| Formula | Space group | System | Method | Remark | Result | experimental value |
|---|---|---|---|---|---|---|
| SrVO5SeF | Pbca | H(i), growth conditions giving the lowest defect formation energy | r2SCAN with HSE06 band edges | further charges may be stable | E_form at the VBM (q = +1) -1.98 eV; E_form at the VBM (q = 0) 0.46 eV; E_form at the VBM (q = -1) 5.40 eV | - |
| LaSrO(100) surface | C2/m | top layer Sr, then Sr and Sr and, on the other side, top layer 2 La, then 4 O | r2SCAN+rVV10 | - | mean E_surf 0.47 J m⁻²; mean direction-averaged surface stress (tensile positive) 0.3 N/m | - |
| CsNbB2O6 | Pmn21 | F on O's site, site 2a at 0 0.94 0.39 | HSE06 hybrid DFT | further charges may be stable | (1+/0) charge transition level below the CBM 0.96 eV | - |
| Rb2CuBr3 | Pnma | (001) surface, ending in Rb over Br | r2SCAN+rVV10 | - | calculated surface bandgap Eg 2.06 eV | - |
| Zn3PtCa4(010) surface | Pmm2 | top layer Ca2PtZn, then Ca2Zn2 and, on the other side, top layer Ca2Zn2, then Ca2PtZn | r2SCAN meta-GGA | - | mean E_surf 0.80 J m⁻²; mean direction-averaged surface stress (tensile positive) 0.5 N/m | - |
| alpha-Al2O3 | R-3c | Mg on Al's site | r2SCAN with HSE06 band edges | further charges may be stable | ZPL (e⁻ capture at q = 0) 6.49 eV; Franck–Condon shift for electron capture at charge 0 1.40 eV; average phonon energy ⟨ħω⟩ for electron trapping at a defect of charge 0 76 meV; lower limit on the Huang–Rhys factor for electron capture by a center of charge 0 18.4; classical barrier for nonradiative electron capture in the 0 charge state 4.62 eV; vertical emission energy for radiative electron capture by the 0 state 5.09 eV | - |
| CdS(11-20) surface | P6_3mc | top layer CdS, then CdS, from the bulk band edges | r2SCAN+rVV10 | - | electron affinity χ 4.8 eV | CdS (wurtzite, P63mc): electron affinity = 4.73 eV |
| double perovskite MoNiSr2O6(100) surface | I4/m | top layer O, then O, from the bulk band edges | r2SCAN+U | - | valence band maximum below the vacuum level 6.3 eV | - |
| As2Se3 | C2/m | Ge(As), on the 4i (0.3, 0, 0.86) site | r2SCAN+rVV10 with HSE06 band edges | - | unpaired electron number in the q = +1 state 0.00; unpaired electron number in the q = 0 state 1; unpaired electron number in the q = -1 state 0.00 | - |
| Mg7Sr6H26(51-2) surface | C2/m | top layer half a layer of H, then H, H, half a layer of H and 2 H | r2SCAN meta-GGA | - | E_surf 0.5 J m⁻² | - |
| Ti5Se8 | C2/m | V(Ti)^{0}, 2a site (0, 0, 0), Ti-rich conditions | r2SCAN meta-GGA | - | formation energy before geometry optimization 2.50 eV; net magnetic moment change Δμ 1.1 μ_B | - |
| BN | - | Cl migration by the interstitial mechanism, hexagonal, charge -1 | HSE06 hybrid DFT | this method missed its lab check | E_mig (within the (0 0 1) plane) 0.27 eV | - |
| Sc2(CN2)3 | R-3c | interstitial Li | r2SCAN with HSE06 band edges | further charges may be stable | (1+/0) charge transition level above the VBM 4.06 eV; (1+/0) charge transition level below the CBM 0.61 eV | - |
| BeP2 | C2/c | Ge on P's site, site 4e at 0 0.56 0.25, in the growth that favours it most | r2SCAN with HSE06 band edges | - | E_form at the VBM (q = 0) 1.56 eV; E_form at the VBM (q = -1) 1.82 eV | - |
| Tutton salt Tl2Zn(SO4)2·6H2O(010) surface | - | top layer O, then H | r2SCAN meta-GGA | - | E_surf 0.3 J m⁻² | - |
| CaSc2S4 | Pnma | Zr on Sc's site, site 4c at 0.09 0.25 0.9 | DD-RSH-CAM | - | (1+/0) charge transition level above the VBM 2.33 eV; (1+/0) charge transition level below the CBM 0.35 eV | - |
| Ni3SrBa | P3m1 | - | r2SCAN+rVV10 | - | geometric thickness of one layer (without vdW radii) 4.78 Å; layer strain upon isolation from the bulk 0.3 %; d_interlayer (bulk) 8.90 Å; min. interlayer contact length 4.68 Å | - |
| HgCd3Te4 | P-43m | (100) surface, ending in Hg (out of HgCd) over 2 Te and, on the other side, ending in Cd (out of HgCd) over 2 Te | r2SCAN+rVV10 | - | mean E_surf 0.34 J m⁻²; mean direction-averaged surface stress (tensile positive) 0.2 N/m | - |
| MoNaSbO5(100) surface | P2_1/c | top layer O, then Na, from the bulk band edges | HSE06 hybrid DFT | - | valence band maximum below the vacuum level 7.5 eV | - |
| BaAg2TiS4 | I222 | (001) surface, ending in Ag over 2 S | r2SCAN meta-GGA | - | isotropic surface stress f (tensile positive) 0.9 N/m | - |
| Rb4Th2P6Se18 | P-1 | I(Se), on the 2i (0.27, 0.03, 0.98) site | r2SCAN+rVV10 with HSE06 band edges | further charges may be stable | (1+/1-) charge transition level above the VBM 1.22 eV; (1+/1-) charge transition level below the CBM 1.11 eV | - |
| LiAsSe2 | Cc | Sn(As), growth conditions giving the lowest defect formation energy | r2SCAN with HSE06 band edges | - | E_form at the VBM (q = 0) 0.78 eV; E_form at the VBM (q = -1) 1.48 eV | - |
| SrBiO3 | P21/c | (001) surface, ending in 2 O over 2 Bi, from the bulk band edges | HSE06 hybrid DFT | - | electron affinity χ 3.9 eV | - |
| barite-type PbSO4(001) surface | - | top layer 2 O, then S, from the bulk band edges | r2SCAN meta-GGA | - | electron affinity χ 2.8 eV | - |